Calculated properties

With PET-OMAD-S (machine-learned potential), we obtain for Ti3Co3Ge2Si (P-6) a volume of 13.0 Å³ per atom.

With r2SCAN, we obtain for SiGa (P63/mmc) a density of states within about 0.2 eV of the Fermi level of 0.392 states/eV per atom and a mean Fermi velocity of 12.74 10⁵ m/s.

Calculations on orthorhombic TiTaSiGe (Pmn2<sub>1</sub>) with PBE yield a density of states within about 0.2 eV of the Fermi level of 0.625 states/eV per atom.

With r2SCAN, we obtain for cubic ordered Ge<sub>2.5</sub>Si<sub>0.5</sub>N<sub>4</sub> (F-43m) an electron effective mass of 0.36 electron masses.